First-principles data

Cd4As3P5 in P1 by HSEsol (remark: doubtful: it includes the strain energy of another functional's geometry) -> formation energy referenced to the Pna21 phases of CdP2 and CdAs2 20.49 meV/atom